Formula & Space group & System & Theory & Remark & Result \\
\hline
CuGaS$_{2}$ & P3m1 & - & PBEsol & doubtful & mean nearest-neighbor separation 2.249 Å; shortest S–neighbor distance in the first coordination shell 2.226 Å \\
CaH$_{12}$O$_{6}$I$_{2}$ & P321 & in the CaH$_{12}$O$_{6}$Br$_{2}$ lattice & PBEsol & - & electron band mass 0.36 mₑ \\